Q: What does r2SCAN+rVV10 give for Bi2 Ho5 Pd1 (Pnma, No. 62) (remark: 4f levels left out)?
A: The DOS at E_F with SOC is 0.57 per eV per atom.

Task: estimate the DFT (r2SCAN) result for NiIr5 (Cmmm).
Answer: spectral reflectance R(λ) at 450 nm 73 %, spectral reflectance R(λ) at 550 nm 75 %, spectral reflectance R(λ) at 633 nm 76 % and spectral reflectance R(λ) at 650 nm 76 %

Task: estimate the DFT (r2SCAN) result for Ba4 Ca1 O12 Sb3 (Im-3m, No. 229).
Answer: mean net atomic charge of Ba from Bader analysis 1.60 e, mean net atomic charge of Ca from Bader analysis 1.57 e, mean net atomic charge of Sb from Bader analysis 2.80 e and mean net atomic charge of O from Bader analysis -1.36 e

Task: estimate the DFT (r2SCAN) result for Ni1 Pt3 (Pmmm, No. 47).
Answer: net magnetic moment μ 0.52 μB/atom

Task: estimate the r2SCAN+rVV10 result for C22H17As (P21, No. 4).
Answer: hole effective mass along a direction 9° from [101] 8.9 mₑ and effective hole mass parallel to b 33 mₑ

Q: What does DFT (r2SCAN) give for C1 Mn2 Zn1 (P63/mmc, No. 194)?
A: The ρλ along the worst axis is 28.5 ×10⁻¹⁶ Ω m².

Q: What does r2SCAN + spin-orbit coupling give for Bi1 Br6 Cs2 In1 (P21/c, No. 14)?
A: The valence-band spin splitting Δ_v is 0.00 meV, the valence-band spin-splitting strength α_v is 0.00 eV Å, the conduction-electron spin splitting is 0.00 meV and the CB spin-splitting coefficient α is 0.00 eV Å.

Q: What does DFT (r2SCAN) give for Cu1 S3 Sc1 Sn1 (P21/m, No. 11)?
A: The number of electrons in occupied 3d states per Cu atom is 9.7, the mean energy of the filled copper 3d states measured from the valence band edge is -2.34 eV, the number of electrons in occupied 3d states per Sc atom is 1.7, the number of electrons in occupied 5s states per Sn atom is 1.9, the mean energy of the filled tin 5s states measured from the valence band edge is -5.75 eV and the number of electrons in occupied 5p states per Sn atom is 1.6.

Q: What does DFT (r2SCAN) give for RuZnSn4 (I4/mcm)?
A: The DOS(E_F) is 0.24 per eV per atom.

Task: estimate the DFT (r2SCAN) result for Au4ZnGa2 (R-3m).
Answer: number of electrons in occupied 4p states per Ga atom 2.6 and centre of gravity of the occupied Ga 4p states with respect to the Fermi energy -4.12 eV

Q: What does DFT (r2SCAN) give for dicalcium diborate (P-1, No. 2)?
A: The mean Bader basin volume V_Bader of Ca is 11.8 Å3, the mean Bader basin volume V_Bader of B is 1.6 Å3 and the mean Bader basin volume V_Bader of O is 16.5 Å3.

Q: What does DFT (r2SCAN) give for Cu7 Y2 Zn3 (P2/m, No. 10)?
A: The shortest Cu–Cu bond length is 2.50 Å, the shortest Cu–Zn bond length is 2.50 Å and the shortest Y–Cu bond length is 2.87 Å.